Simulation summary

Q: What does ωB97M-V/C-PCM//B3LYP-D4 give for Ge–H bond cleavage by F⁻ in the germanium cluster model Ge(GeH3)2(OH)–H in aqueous solution (3 additional explicit waters, etchant concentration 1 mol/L, associative mechanism, alternative to the lowest-energy path located) (remark: this method missed its lab check; rough, as a constrained structure stands in for a saddle; ωB97M-V's barriers for Ge and SiGe are far above those from measured etch rates)?
A: The Gibbs energy barrier at 25 °C (largest rise from the reactants or any minimum reached first) is 137.5 kJ/mol.

Task: estimate the LAK on r2SCAN geometries result for an In atom (bonded to 6 O; 2.37 Å from the defect) at an O vacancy holding two H (charge +2; as one H on metal and a hydroxyl; the missing O was bonded to 1 In and 3 Zn; nearest metals Zn at 1.8 Å, In at 2.0 Å, Zn at 2.4 Å, Zn at 2.4 Å and In at 3.6 Å) in amorphous In-Ga-Zn oxide (In:Ga:Zn = 5:1:6) (remark: such values missed their lab check, which had only other elements; a learned potential made the glass; includes a lasting rearrangement of the glass).
Answer: quadrupole coupling C_Q of ¹¹⁵In 181 MHz

Task: estimate the r2SCAN result for β-phase Ga2O3 (C2/m) doped on Ga sites to Si/(Si + Ga) = 2.5 at.% (9.5×10²⁰ Si atoms/cm³) (neutral dopants periodically arranged on sites with 4-fold oxygen coordination, undoped lattice constants from r2SCAN, SOC omitted) (remark: the same calculation in HSE06 missed its lab check).
Answer: rise of the absorption edge (undoped host with as many electrons in rigid bands) 1.048 eV, optical effective mass (undoped host with as many electrons in rigid bands) 0.426 m_e and unscreened plasma energy (undoped host with as many electrons in rigid bands) 1.76 eV

Q: What does binary-encounter-Bethe (BEB) theory on Hartree-Fock orbitals with an ωB97M-V threshold give for gaseous SbBr (name: antimony monobromide) (remark: not checked against measurements)?
A: The electron-impact ionization rate coefficient (Maxwellian electrons, kT = 2 eV) is 7.3e-16 m³/s, the electron-impact ionization rate coefficient (Maxwellian electrons, kT = 3 eV) is 4.4e-15 m³/s, the electron-impact ionization rate coefficient (Maxwellian electrons, kT = 5 eV) is 2.2e-14 m³/s and the electron-impact ionization rate coefficient (Maxwellian electrons, kT = 10 eV) is 8.8e-14 m³/s.